Computed values

1. orthorhombic WRhPt intermetallic [Imm2]: r2SCAN heat of formation -0.31 eV atom⁻¹
2. triclinic Co4Sb4TeS3 [P1]: HSE06 (remark: doubtful: it includes the strain energy of another functional's geometry) heat of formation -0.29 eV atom⁻¹
3. tetragonal Hf2PdCu intermetallic [P4/mmm]: HSE06 (remark: doubtful: it includes the strain energy of another functional's geometry) heat of formation -0.37 eV atom⁻¹
4. Mg2Ni3O8 [C2/m]: HSE06 heat of formation -1.39 eV atom⁻¹
5. orthorhombic Ga7BAs4Sb4 [Amm2]: GAM heat of formation -0.10 eV atom⁻¹
6. tetragonal VRuAg2 intermetallic [P4/nmm]: HSE06 (remark: doubtful: it includes the strain energy of another functional's geometry) heat of formation -0.11 eV atom⁻¹
7. monoclinic Al5InGa2Te4Se4 [Pm]: r2SCAN+D3(BJ) heat of formation -0.55 eV atom⁻¹
8. monoclinic Bi2In2Sb2Te9 [C2/m], two-dimensional (2D) nanosheet, 1 monolayer: rVV10 heat of formation -0.10 eV atom⁻¹
9. monoclinic RbSc5Te2Se6 [Cm]: SOGGA (remark: doubtful: it includes the strain energy of another functional's geometry) heat of formation -1.53 eV atom⁻¹
10. orthorhombic Ti6TaCo5 intermetallic [Immm]: PET-OMat-S (machine-learned potential) heat of formation -0.28 eV atom⁻¹
11. VFe4AlSi2 [R-3m]: PBEsol heat of formation -0.64 eV atom⁻¹
12. IrGaGe2 [Cmcm]: BLYP (remark: doubtful: it includes the strain energy of another functional's geometry) heat of formation 0.00 eV atom⁻¹
13. Hg5S3Se2 [C2]: PET-OMat-S (machine-learned potential) heat of formation -0.15 eV atom⁻¹
14. hexagonal MgRh2 intermetallic [P6_3/mmc]: rev-vdW-DF2 (remark: doubtful: it includes the strain energy of another functional's geometry) heat of formation -0.22 eV atom⁻¹
15. SrH4N2 [I41/amd]: SevenNet-0 (machine-learned potential) heat of formation -0.65 eV atom⁻¹ [experiment: formation enthalpy = -83.2 kcal/mol (298 K)]
16. orthorhombic Cs2AsPS6 [Imm2]: HSE06 heat of formation -0.68 eV atom⁻¹
17. monoclinic calcium hafnium oxide (Ca2Hf3O8) [C2/m]: LDA (remark: doubtful: it includes the strain energy of another functional's geometry) heat of formation -3.79 eV atom⁻¹
18. rhombohedral Sc4RhPd2Ag intermetallic [R-3m]: r2SCAN+D3(BJ) (remark: doubtful: it includes the strain energy of another functional's geometry) heat of formation -0.81 eV atom⁻¹
19. orthorhombic strontium selenate [Cmcm]: HSE06 heat of formation -1.74 eV atom⁻¹ [experiment: SrSeO4 (P21/c): formation enthalpy = -1143 kJ/mol (298 K)]
20. tetragonal La2YNi intermetallic [P4mm]: SOGGA (remark: doubtful: it includes the strain energy of another functional's geometry) heat of formation -0.07 eV atom⁻¹
21. orthorhombic VMo2 intermetallic [Cmcm]: r2SCAN+D3(BJ) heat of formation -0.12 eV atom⁻¹
22. monoclinic Al5Ga3As6Sb2 [Cm]: PBEsol heat of formation -0.28 eV atom⁻¹
23. orthorhombic SrCaSe3S [Aem2]: r2SCAN heat of formation -1.53 eV atom⁻¹
24. monoclinic In6Ga2Bi intermetallic [C2/m]: r2SCAN (remark: doubtful: it includes the strain energy of another functional's geometry) heat of formation 0.08 eV atom⁻¹
25. tetragonal magnesium mercury selenide (Mg3Hg2Se5) [I-4m2]: r2SCAN heat of formation -0.97 eV atom⁻¹
26. tetragonal FeCoPdNi intermetallic [P4mm]: PET-OMat-S (machine-learned potential) heat of formation 0.02 eV atom⁻¹
27. trigonal SrPtPoO6 [P312]: r2SCAN+D3(BJ) heat of formation -1.39 eV atom⁻¹
28. rhombohedral CoPt3Al4 intermetallic [R3]: r2SCAN heat of formation -0.89 eV atom⁻¹
29. Ca2MgSbBi [Cmc21]: r2SCAN+SOC (remark: doubtful: it includes the strain energy of another functional's geometry) heat of formation -0.97 eV atom⁻¹
30. monoclinic HfPt2Se3Te3 [Cm]: optB88-vdW (remark: doubtful: it includes the strain energy of another functional's geometry) heat of formation -0.58 eV atom⁻¹
31. orthorhombic Hf3Cr2FeAu3Si6 [F222]: PET-OMat-S (machine-learned potential) heat of formation -0.28 eV atom⁻¹
32. monoclinic Mo2S3Te [P2/m], two-dimensional (2D) nanosheet, 1 monolayer: rVV10 heat of formation -0.66 eV atom⁻¹